DFT results

At the transition-state theory on r2SCAN+rVV10 level, the reaction [C4H9O3P]H* + Ru(EtCp)2 → [C4H9O3P]Ru(EtCp)* + EtCpH (Ru(EtCp)2 = bis(ethylcyclopentadienyl)ruthenium) at a full inhibitor layer of butylphosphonic acid (bound by BuPO3H2 + OH* → PC4H10O3* + H2O; 1.4 per nm²) on amorphous WO3 with 4.1 OH/nm² (model of the native oxide on W) (lateral cell area 1.46 nm², under 10 Pa of gas) (remark: not checked against measurements; its electronic state is in doubt; may be too low, as electrons probably enter the slab's coarsely sampled conduction band; one patch of a glass that a learned potential made; with estimated vibrations) shows a log10 of the site-normalised net rate (s⁻¹) at 150 °C, parallel reactions not considered of -19.9, a log10 of the site-normalised net rate (s⁻¹) at 250 °C, parallel reactions not considered of -16.2 and a log10 of the site-normalised net rate (s⁻¹) at 350 °C, parallel reactions not considered of -13.8.
According to r2SCAN-D4//ωB97X-D3(BJ), gaseous LaCp (name: (cyclopentadienyl)lanthanum) (remark: a ground state's spin is unsure) has a ΔE_elec(triplet − singlet) of -0.06 eV.
According to DFT-r2SCAN, Y vacancy in YSi (Cmcm) (remark: not checked against measurements) has a saddle-point volume minus initial-state volume for a jump along c of 5.3 Å³, an effective attempt frequency from the Vineyard formula, c direction of 16 THz and a magnitude of the imaginary frequency at the saddle point along c of 2.7 THz.
According to rev-vdW-DF2, Mo_4 cluster on monolayer MoTe2 (not reacted with the substrate) (remark: the same calculation in r2SCAN+rVV10 missed its lab check) has an energy of the heaped or upright form less the flat-lying form of -0.54 eV.
According to DFT-r2SCAN, an In atom (bonded to 6 O; 2.70 Å from the defect) at an O vacancy holding two H (charge +2; as one H on metal and a hydroxyl; the missing O was bonded to 1 In, 1 Ga and 1 Zn; nearest metals Zn at 1.7 Å, Ga at 2.0 Å, In at 2.8 Å, Zn at 3.3 Å and Zn at 3.3 Å) in a-InGaZnO (In:Ga:Zn = 5:1:6) (remark: not checked against measurements; a learned potential made the glass; without the cell's charged background, about 0.2 eV higher per unit of positive charge; with the core hole its sign may differ) has an initial-state chemical shift of the In 1s binding energy from its mean in the defect-free film of -0.35 eV and a defect-induced initial-state shift in the In 1s binding energy of the same atom of 0.00 eV.
According to HSE06 on r2SCAN geometries, an O atom (bonded to 3 In and 1 Zn; 3.59 Å from the defect) at an O vacancy (charge +2; the missing O was bonded to 2 In and 2 Zn; nearest metals In at 2.0 Å, Zn at 2.3 Å, Zn at 2.3 Å, In at 3.0 Å and Zn at 3.4 Å) in a-InGaZnO (In:Ga:Zn = 3:1:1) (remark: such values missed their lab check; a learned potential made the glass; includes a lasting rearrangement of the glass) has a ¹⁷O QCC (C_Q) of 2.46 MHz.
According to DFT (LDA), wurtzite AlN doped with 8.33% B on the cation sites ((0001) film, +3% epitaxial strain, one Al44B4N48 SQS supercell) (remark: the same calculation in r2SCAN+rVV10 missed its lab check) has a thickness coupling coefficient kt² of 16.9 %.
At the transition-state theory on r2SCAN+rVV10 level, the reaction O-Mg(C5H5)* + H2O → O-Mg(OH)* + CpH (co-reactant's ligand exchange; following O-H* + MgCp2 → O-Mg(C5H5)* + CpH; the grafted Mg is bonded to one O and one OH of the surface) on amorphous InGaZnO4 with 6.9 OH per nm² (1.16 nm² cell) (remark: this method missed its lab check on barriers; one patch of a glass that a learned potential made; the products lie above the transition state) shows a log10(rate/s⁻¹) per free site from the gas at 1 Torr, 400 °C of 4.8, a log₁₀ of the first-order rate constant for reaction from the adsorbed state, in s⁻¹, at 100 °C of 4.1, a log₁₀ of the first-order rate constant for reaction from the adsorbed state, in s⁻¹, at 200 °C of 6.0, a log₁₀ of the first-order rate constant for reaction from the adsorbed state, in s⁻¹, at 300 °C of 7.3 and a log₁₀ of the first-order rate constant for reaction from the adsorbed state, in s⁻¹, at 400 °C of 8.2.
According to PBEsol on r2SCAN+rVV10 geometries, a free-standing (-101) film of 8 cation layers cut from monoclinic (P21/c) HfO2 (with 1 × (O added as a peroxide) on each face per 35 Å² cell) (remark: not checked against measurements) has a surface energy per unit area (mean of both faces, relative to the crystal and free O2 at 0 K) of 1.49 J/m², an E_form from bulk monoclinic P21/c and free molecular O2 at 0 K of 402.3 meV per cation, a peroxide formation energy per added O, referenced to the clean slab and O2 (negative = exothermic) of -0.019 eV and a vacuum-level difference ΔE_vac between the two sides (absolute value) of 0.00 eV.
At the r2SCAN+rVV10//rev-vdW-DF2 level, the reaction CH3OH* + F* → CH3O* + HF* on the Mo(111) surface (remark: not checked against measurements) shows a ΔEr (each adsorbed species calculated separately) of 0.34 eV.
According to DFT (LDA), Sc,Ta-codoped polar orthorhombic Hf0.5Zr0.5O2 (Pca2₁) with 6.25% Sc and 6.25% Ta on the cation sites (σ = 0, single SQS configuration, Hf14Zr14Sc2Ta2O64) has a direction-averaged clamped-strain static permittivity of 23.1, a long-axis (a) static dielectric constant, strain-clamped of 20.5, a static dielectric tensor component ε22 at constant strain of 25.5 and a polar-axis (c) static dielectric constant, strain-clamped of 23.3.
At the r2SCAN+rVV10 level, a parallel bilayer of MoS2 with its upper layer shifted 5/12 of the cell's long diagonal from AbA AbA stacking (at +2% biaxial strain, sites lettered from the bottom, anions in capitals, AbA BcB is at 1/3) (remark: not checked against measurements) shows a ΔE_tot w.r.t. AbA BcB stacking of 8.95 meV per unit cell, a van der Waals gap (distance between facing atomic planes) of 3.139 Å and a potential step (top vacuum minus bottom vacuum) of -38.9 mV.
At the ωB97M-V/SMD//B3LYP-D4 level, the fourth intermediate in the aqueous cleavage of the Si-N bond of Si(NHSiH3)2F-NHSiH3 (a cluster model of silicon nitride) by F⁻ (3 further explicit waters, etchant at 1 mol/L, associative path; at this point: adduct) shows a Wiberg bond order (WBO) of the silicon–nitrogen bond to the leaving group of 0.33, an intrinsic atomic orbital partial charge on the central silicon atom of 1.80 e, an IAO partial charge of the leaving nitrogen atom of -0.93 e and a Wiberg bond order of the new Si–O bond of 0.59.
According to rev-vdW-DF2//r2SCAN+rVV10, the reaction In(OCH3)* + 2 F* → In vacancy + InF2(OCH3)(g) at a top In atom (originally bonded to 6 F) on InF3 (01-12) surface (1.17 nm^2 surface supercell) (remark: not checked against measurements) has an etch product desorption energy of 4.46 eV.
According to RPBE ΔSCF on r2SCAN+rVV10 geometries, an S atom (in F3S; bonded to 3 F, and to 3 Ir of the surface) of reacted SF4 (split into F3S (on Ir) and F (on Ir)) on bare Ir(111) (coverage 0.98 per nm²) (remark: its lab check passed, but had no case like this; other products may be lower) has a S 2p3/2 BE (vs. EF, one-point calibration to experiment) of 166.05 eV.
According to harmonic transition-state theory on r2SCAN+rVV10//rev-vdW-DF2, Ni(TMEDA)Cl2* conversion to Ni(TMEDA)Cl* by reaction with AlI3* (by-product AlClI3*) on the Al/Ni-terminated NiAl(110) slab (tmeda: tetramethylethylenediamine) (remark: the same calculation in rev-vdW-DF2 missed its lab check on barriers; an adsorbate has partly split; the saddle is mainly another motion than the bond's breaking; further bonds break past the saddle) has a log10 of the backward rate constant in site⁻¹ s⁻¹ at 300 °C and unit coverages of 2.2.
At the scalar-relativistic Hartree-Fock level, an isolated V⁰–Ir⁰ atom pair (lowest-energy electronic solution found, vs. two non-interacting atoms) (remark: not checked against measurements; lacks spin-orbit coupling, which matters here) shows an interaction potential at an internuclear distance of 1.6 Å of 7.813 eV and an interaction potential at an internuclear distance of 1.8 Å of 3.576 eV.
According to r2SCAN+rVV10, one antimony atom on an unsupported 1T-phase HfS2 monolayer with one sulfur vacancy on the upper side (initial adsorption site, atom arriving from below) (remark: this method missed its lab check) has a z (mid-plane of the sheet = 0) of -3.24 Å.
At the r2SCAN on HSE06 geometries level, interstitial Al (Al_i) in alpha-Al2O3 (#167) (charge -2, spin 1/2, about C3 symmetry, nucleus: O with 3 Al at 1.75 to 1.80 Å, 2.96 Å from the atom with the most spin, mean of 3 alike) (remark: the state is in doubt; in a test radical the isotropic part was over 25% off the all-electron value) shows a Fermi contact hyperfine coupling a_iso of ¹⁷O of -43.5 MHz and an axial component of the ¹⁷O hyperfine tensor, (A∥ − A_iso)/2 of -7.22 MHz.
At the ωB97X-D3(BJ) level, gaseous SiH3(OEt) (name: ethoxysilane) shows a smallest silicon–hydrogen internuclear separation (central atom to ligand) of 1.478 Å, a maximum Si–H distance (central atom to ligand) of 1.488 Å, an interatomic distance d(Si-O) of 1.644 Å, a narrowest H–Si–H angle of 108 deg, a maximum bond angle θ(H-Si-H) of 110 deg and a smallest H–Si–O valence angle of 107 deg.
According to DFT-r2SCAN, an O atom (bonded to 3 In and 1 Ga; 2.73 Å from the defect) at interstitial H (charge +1; as a hydroxyl; nearest metals Ga at 2.3 Å, In at 2.4 Å, Ga at 2.5 Å, Ga at 2.8 Å and In at 3.0 Å) in a-InGaZnO (In:Ga:Zn = 2:1:1) (remark: such values missed their lab check; a learned potential made the glass) has a ¹⁷O QCC (C_Q) of -1.81 MHz and an asymmetry parameter of the nuclear quadrupole interaction of 0.60.
At the DFT-HSE06 level, a substitutional Au atom (Au_Ge) in Ge (total magnetization (μB): 0 for q = -1, 1 for q = -2) (remark: the spin is unsure; such energies were too low in their lab check) shows a photon energy of vertical emission on electron capture at charge -1, if radiative of 0.06 eV, a vertical absorption energy for exciting an electron from the defect at charge -2 to the conduction band of 0.23 eV, an Eem for hole capture at q = -2 (vertical, if radiative) of 0.56 eV and a vertical photoionisation energy for hole release from charge state -1 of 0.73 eV.
According to DFT-r2SCAN, a stack of SiO2 on GaN(1-100) (interface no. 2) (remark: one small model of the interface; the same calculation in HSE06 missed its lab check) has a height of the GaN valence band maximum above that of amorphous SiO2 of 0.99 eV and a ΔEC = EC(a-SiO2) − EC(GaN) of 3.01 eV.
According to PBEsol + Boltzmann transport with a constant mean free path, L12 Pt3Ag (r2SCAN-optimized geometry) (remark: the same calculation in r2SCAN missed its lab check) has a 295 K Hall concentration (unsigned, from the mean Hall coefficient) of 9.31 ×10²² cm⁻³ and a 295 K Hall mobility per nm of MFP of 0.979 cm²/(V s).
According to rev-vdW-DF2, a supported Cu_4 cluster on 1L HfS2 (1T polytype) (putative global minimum, unreacted with the surface) (remark: the same calculation in r2SCAN+rVV10 missed its lab check) has a binding energy per atom relative to isolated adatoms (positive = bound) of -0.18 eV, an energy required to detach a single atom from the cluster onto the bare surface as an isolated adatom of 0.06 eV, a ΔE per atom relative to bulk metal of 1.19 eV, an energy released per atom on forming the adsorbed cluster from free gas-phase atoms (positive if exothermic) of 2.41 eV and a binding energy relative to separate adsorbed clusters of 2 and 2 atoms (positive if bound) of 0.52 eV.
At the DFT-r2SCAN level, the D513 Ni2Al3(11-20) / 7.4 O atoms per nm² / D513 Ni2Al3(11-20) junction (stacking from bottom to top, close-packed rows parallel) (remark: this method missed its lab check; an idealized interface; a lower structure may exist) shows a smallest work of separation among the possible fracture planes of 2.88 J/m².
At the HSE06 (partly with r2SCAN force constants) + T-matrix and Boltzmann transport level, substitutional As on the Ga site (As_Ga) in alpha-Ga2O3 (#167) (neutral defect, directionally averaged) (remark: the same calculation in r2SCAN missed its lab check; may not be converged in the phonon mesh) shows a n_defect for a 10% reduction in κL at room temperature of 5.3e+19 cm⁻³.
At the ωB97M(2)//PBE0-D3(BJ) level, the gas-phase reaction Hf(CF3)(OMe)3 → Hf(CF3)(OMe)2 + OMe (remark: not checked against measurements; a species has a lower, rearranged form) shows a DH_298 (bond dissociation enthalpy) of 523.7 kJ/mol.
According to HSE06 (partly with r2SCAN force constants) + T-matrix and Boltzmann transport, interstitial P (P_i) in Mg1 O1 (charge state +3, free-carrier scattering neglected) (remark: the same calculation in r2SCAN missed its lab check on dopants that give free carriers; the defect's scattering is probably a little low) has a n_defect for a 10% reduction in κL at room temperature of 1.1e+19 cm⁻³ and a n_defect for a 50% reduction in κL at room temperature of 1.4e+20 cm⁻³.
At the r2SCAN on r2SCAN+rVV10 geometries level, an O atom (in C5H9O2; bonded to C, and to Si of the surface; accepting an H bond from O) of reacted acetylacetone (enol) (turned into C5H9O2 (with H from the slab, on Si)) on silicon (100) surface in the 2×1 reconstruction with one hydrogen atom bonded to each dimer atom (θ = 0.85 nm⁻²) (remark: other products may be lower) shows a ground-state q_Bader(O) of -1.38 e, a Bader charge on O in the core-hole state, including the charge of the hole of -0.82 e and a Bader electrons gained by the adsorbate upon core-hole creation (overestimates the charge transfer) of 0.20.
According to ωB97M-V//ωB97X-D3(BJ), gaseous Ta(CH2Ph)Cl4 (name: (benzyl)tetrachlorotantalum) has a C 2p character of the orbital vacated on vertical ionization of 73 %, a Ta 5d character of the orbital vacated on vertical ionization of 12 %, a Cl 3p character of the orbital vacated on vertical ionization of 11 % and a √⟨r²⟩ of the orbital emptied upon vertical ionization of 2.3 Å.
According to r2SCAN+rVV10, the band of the symmetric N-H stretch of weakly hydrogen-bonded NH2 bonded to Al (3 modes per cell) at the reacting site after the step N-H* + HfCl4 → N-HfCl3* + HCl on NH2/H-terminated AlN(10-10) (one NH2 on each surface Al, one H on each surface N) (supercell cross-section 0.9 nm²) (remark: the product may have lower forms) has an average bond length for the stretching mode of 1.014 Å and a hydrogen-bond length from H to Cl or N of 2.52 Å.